Computed values

| Compound | Case | Functional | Remark | Result |
|---|---|---|---|---|
| Ga-site W near the a-SiO$_2$/a-InGaZnO$_4$ interface | at a depth of 0.3 Å in amorphous InGaZnO$_4$ from interface 1 | HISS | one site in one model | transition level above valence band of amorphous InGaZnO4 (+3/+2) 2.24 eV |
| N on O's site with added H near the interface of amorphous Al2O3 on amorphous InGaZnO4 | 0.2 Å into the amorphous InGaZnO4 from interface 1 | r2SCAN | one site in one model; a metastable level in HSE06; the glass itself may hold the carrier; the passivant doesn't stay bonded at the defect; includes a wider rearrangement of the stack; the same calculation in HSE06 missed its lab check | transition level above valence band of amorphous InGaZnO4 (+3/+2) 1.12 eV; transition level above valence band of amorphous InGaZnO4 (+2/+1) 1.08 eV |